- amorphous InGaZnO4 (cooled at 270 K/ps), In atom (bonded to 6 O at 2.07 to 2.31 Å), defect-free, quenched sample 5: HSE06 on r²SCAN geometries (remark: such values missed their lab check, which had only other elements; a learned potential made the glass; the sign means little, as η is near 1) quadrupole coupling C_Q of ¹¹⁵In -169 MHz